At the r2SCAN+rVV10 level, cubic Cs3SbS3 (P213) shows a ⟨V_Bader⟩(Cs) of 39.4 Å^3, a ⟨V_Bader⟩(Sb) of 33.9 Å^3 and a ⟨V_Bader⟩(S) of 37.9 Å^3.